Simulation summary

compound & case & theory & remark & result \\
\hline
bare Cu(111) & reaction EtSH → SEt* + H* (by S-H scission; EtSH = ethanethiol), 0.88 nm² cell, gas at 10 Pa & transition-state theory on r2SCAN+rVV10 & this method missed its lab check on sticking probabilities & E$_a$(from adsorbed state, 250 °C) in the Arrhenius rate law 0.27 eV; log10(A / s⁻¹) for the reaction from the adsorbed state at 250 °C 13.0; log10 of the rate constant from the adsorbed state in s⁻¹ at 250 °C 10.4; log k$_b$ (base 10, backward reaction, s⁻¹) at 250 °C 2.6; log10 γ (γ = reaction probability per collision) at 250 °C 0.0 \\
amorphous SiO$_2$ surface bearing 4.1 OH groups per nm² & reaction [C7H18NO2Si]* + Ru(tmm)(CO)3 → [C7H18NO2Si]Ru(tmm)(CO)2* + CO (Ru(tmm)(CO)3 = tricarbonyl(trimethylenemethane)ruthenium) at a full inhibitor layer of (3-aminopropyl)triethoxysilane (bound by APTES + H* → SiC7H18NO2* + C2H6O; 1.4 per nm²), at a gas pressure of 10 Pa, in a 1.45 nm² simulation cell & transition-state theory on HSE06-D3(BJ)//r2SCAN+rVV10 & not checked against measurements; an unconfirmed saddle; one patch of a glass that a learned potential made; other bonds change too; the slab has a lower form; with estimated vibrations & E$_a$(from adsorbed state, 250 °C) in the Arrhenius rate law 1.67 eV; log10 of the rate constant from the adsorbed state in s⁻¹ at 250 °C -4.2; log k$_b$ (base 10, backward reaction, s⁻¹) at 250 °C 4.2; log10 γ (γ = reaction probability per collision) at 250 °C -16.7 \\
(0001)-oriented β-Si$_3$N$_4$ surface exposing 6.0 Si-H sites/nm² and 6.0 NH sites/nm² & reaction Si-H* + HfCl4 → Si-Cl* + HfHCl3, at a gas pressure of 10 Pa, in a 1.50 nm² simulation cell & transition-state theory on ωB97M-V//r2SCAN+rVV10 & r2SCAN+rVV10 missed its lab check on sticking probabilities & E$_a$(from adsorbed state, 250 °C) in the Arrhenius rate law 1.62 eV; log10 of the rate constant from the adsorbed state in s⁻¹ at 250 °C -4.3; log k$_b$ (base 10, backward reaction, s⁻¹) at 250 °C 4.0; log10 γ (γ = reaction probability per collision) at 250 °C -14.5 \\
Si(100)-(2×1), with one OH and one H on each dimer, and every OH on the same side of the row & reaction O-[C3H9Si]* + MoO2Cl2 → O-MoOCl2(O[C3H9Si])* at a full inhibitor layer of (dimethylamino)trimethylsilane (bound by SiMe3(NMe2) + H* → SiC3H9* + C2H7N; 3.4 per nm²), 1.18 nm² cell, gas at 10 Pa & transition-state theory on r2SCAN+rVV10 & not checked against measurements; with estimated vibrations & E$_a$(from adsorbed state, 400 °C) in the Arrhenius rate law 2.27 eV; log10(A / s⁻¹) for the reaction from the adsorbed state at 400 °C 11.8; log10 of the rate constant from the adsorbed state in s⁻¹ at 400 °C -5.2; log k$_b$ (base 10, backward reaction, s⁻¹) at 400 °C 1.2; log₁₀ of the forward reaction rate per surface site (s⁻¹) at 400 °C, back reaction ignored -16.0 \\